Simulation summary

HfSnSi2O8 (I-4m2) by PBEsol → static k value 12
HfTiO4 (P4/nbm) by PBEsol → static k value 33; vs measured: HfTiO4 (Pbcn): static permittivity = 33.3 (ceramic, quenched (high) form)
double perovskite LiBa2ReO6 by PBEsol → static k value 24
BaSr2Cl6 (P-6) by PBEsol → static k value 12